- monoclinic ZrSnS<sub>3</sub>Te (space group P2), m/n superlattice, m = 2, n = 2: PBE0@PBE calculated E<sub>g</sub> 2.88 eV
- hexagonal MoWSe<sub>2</sub>Te<sub>2</sub> (space group P-6m2), m/n superlattice, m = 1, n = 1: PBE+D3(BJ) CBM effective mass 0.71 m_0
- trigonal AlGaN<sub>2</sub> (space group P3m1), m/n superlattice, m = 2, n = 2: PBEsol ρ<sub>calc</sub> 4.736 g/cm³, average nearest-neighbour interatomic distance 1.912 Å, cell parameter a 3.148 Å, cell parameter along the c axis 10.19 Å, average bond length from Ga to its 4 closest atoms 1.939 Å, average bond length from Al to its 4 closest atoms 1.906 Å
- tetragonal NaAgTe (space group P4/nmm): MS2 CBM effective mass 0.11 m_0